Calculations on monoclinic Ba<sub>8</sub>PtGa<sub>2</sub> [C2/m, #12] with r²SCAN yield a Ba 5p electron count per atom (filled states) of 6.0, a barycentre of the filled part of the Ba 5p band referenced to the Fermi energy of -14.33 eV, a Pt 5d electron count per atom (filled states) of 9.5, a barycentre of the filled part of the Pt 5d band referenced to the Fermi energy of -2.60 eV, a Ga 4s electron count per atom (filled states) of 1.7 and a barycentre of the filled part of the Ga 4s band referenced to the Fermi energy of -5.34 eV.
With r2SCAN+rVV10, we obtain for Rb2KGaAs2 [Ibam] an electric field gradient V<sub>zz</sub> at Rb of -6.10 ×10²¹ V/m², a Rb-site field-gradient asymmetry parameter of 0.55, a magnitude of the Rb quadrupole coupling constant of 19.7 MHz, a highest nuclear quadrupole resonance frequency of rubidium of 10.3 MHz, an electric field gradient V<sub>zz</sub> at K of -3.58 ×10²¹ V/m² and a K-site field-gradient asymmetry parameter of 0.55.